DFT results

Formula & Space group & Method & Result \\
\hline
BaY$_{2}$S$_{4}$ & Pnma, no. 62 & r2SCAN+rVV10 & a-axis hole effective mass 0.49 m_e; c-axis hole effective mass 1.8 m_e; effective hole mass parallel to b 2.4 m_e \\
BaSrMnSe$_{3}$ & Cmcm, no. 63 & r2SCAN+rVV10 & c-axis hole effective mass 2.5 m_e; effective hole mass parallel to b 5.6 m_e; a-axis hole effective mass 20 m_e \\
Tl$_{2}$MnTi$_{2}$S$_{6}$ & C2/m, no. 12 & r2SCAN meta-GGA & effective hole mass parallel to b 0.42 m_e; hole effective mass at 4 degrees from the crystallographic a direction 0.77 m_e; hole effective mass at 4° from the normal to the ab plane 2.5 m_e \\
GdIrI6 & C2 & r2SCAN+rVV10 & hole mass 7° off [101] 0.87 m_e; hole mass 7° off [10$\bar{1}$] 1.9 m_e; effective hole mass parallel to b 10 m_e \\
Rb3K5Cl8 & R-3m & r2SCAN+rVV10 & hole eff. mass (ab plane) 3.7 m_e; c-axis hole effective mass 3.8 m_e \\
Cs$_{2}$PtBr$_{3}$Cl & Amm2, no. 38 & r2SCAN+rVV10 & a-axis hole effective mass 5.8 m_e; c-axis hole effective mass 20 m_e; effective hole mass parallel to b 22 m_e \\
Na$_{2}$MnThSe$_{4}$ & P2/m, no. 10 & r2SCAN+rVV10 & effective hole mass parallel to b 0.64 m_e; m*$_{h}$ (∥ [101]) 0.83 m_e; hole mass 3° off [10$\bar{1}$] 24 m_e \\
perovskite ScVO$_{3}$ & - & r2SCAN+U & c-axis hole effective mass 5.9 m_e; a-axis hole effective mass 10 m_e; effective hole mass parallel to b 37 m_e \\
Tl$_{2}$AgF$_{8}$ & C2/m, no. 12 & r2SCAN meta-GGA & hole mass 14° off [101] 1.6 m_e; effective hole mass parallel to b 6.4 m_e; hole mass 19° off [10$\bar{1}$] 9.3 m_e \\
C38H22Br2N2O6Zn & P-1 & r2SCAN+rVV10 & effective hole mass along a direction 16 degrees from the crystallographic b axis 15 m_e; hole effective mass at 22° from the a* axis 19 m_e \\
KMoSbO$_{5}$ & P2$_{1}$/c, no. 14 & r2SCAN meta-GGA & effective hole mass parallel to b 7.0 m_e; hole mass 4° off [10$\bar{1}$] 11 m_e; hole mass 23° off [101] 14 m_e \\
Rb$_{2}$Co(SeO$_{4}$)$_{2}$·6H$_{2}$O Tutton's salt & - & r2SCAN+U & hole effective mass at 3 degrees from the crystallographic c direction 41 m_e \\
LiLaSbH & P4/nmm & r2SCAN meta-GGA & hole eff. mass (ab plane) 0.50 m_e; c-axis hole effective mass 0.19 m_e \\
C$_{14}$H$_{12}$Cl$_{2}$OS & P1, no. 1 & r2SCAN+rVV10 & hole mass 26° off [1$\bar{1}$0] 10 m_e; effective hole mass along a direction 14 degrees from the crystallographic b axis 14 m_e; hole effective mass at 12° from the normal to the ab plane 29 m_e \\
RbInHfF$_{6}$ & P$\bar{3}$1c, no. 163 & r2SCAN meta-GGA & hole eff. mass (ab plane) 3.0 m_e; c-axis hole effective mass 0.53 m_e \\
C$_{20}$H$_{18}$CdN$_{2}$O$_{10}$ & P$\bar{1}$, no. 2 & r2SCAN+rVV10 & effective hole mass at 6 degrees from the direction perpendicular to the a–c plane 2.1 m_e; hole effective mass at 6 degrees from the crystallographic c direction 5.4 m_e; hole effective mass at 3° from the a* axis 39 m_e \\
Bi$_{4}$GeS$_{7}$ & Cm, no. 8 & r2SCAN+rVV10 & effective hole mass parallel to b 0.77 m_e; a-axis hole effective mass 0.87 m_e; hole effective mass m$_{h}$* normal to the (001) plane 1.3 m_e \\
nickel stannate (NiSnO$_{3}$) & R3c, no. 161 & r2SCAN+U & hole eff. mass (ab plane) 7.3 m_e; c-axis hole effective mass 4.4 m_e \\
Cs$_{3}$BaPb$_{2}$Br$_{9}$ & P$\bar{3}$m1, no. 164 & r2SCAN+rVV10 & hole eff. mass (ab plane) 0.75 m_e; c-axis hole effective mass 0.62 m_e \\
Sr$_{3}$AlHO$_{4}$ & I4/mcm, no. 140 & r2SCAN meta-GGA & hole eff. mass (ab plane) 2.6 m_e; c-axis hole effective mass 2.1 m_e \\
C$_{26}$H$_{28}$N$_{6}$O$_{4}$S$_{2}$ & P$\bar{1}$, no. 2 & r2SCAN+rVV10 & hole effective mass at 9 degrees from the crystallographic a direction 5.1 m_e; hole mass 4° off [01$\bar{1}$] 31 m_e \\
CaBi$_{2}$O$_{5}$ & Pbca, no. 61 & r2SCAN meta-GGA & a-axis hole effective mass 4.3 m_e; c-axis hole effective mass 13 m_e; effective hole mass parallel to b 14 m_e \\
CdPb$_{2}$O$_{2}$At$_{2}$ & C2/m, no. 12 & r2SCAN+rVV10 & effective hole mass parallel to b 0.25 m_e; hole effective mass at 12° from the normal to the ab plane 1.7 m_e; hole effective mass at 12 degrees from the crystallographic a direction 7.0 m_e \\
Na$_{2}$Ba$_{6}$Cr$_{2}$Ru$_{2}$O$_{17}$ & P6$_{3}$/mmc, no. 194 & r2SCAN meta-GGA & hole eff. mass (ab plane) 9.7 m_e \\